Computed values

Formula  Space group  Functional  V/N [Å3/atom]
monoclinic LuWN3 (lutetium tungsten nitride)  P21/m  r²SCAN  14.8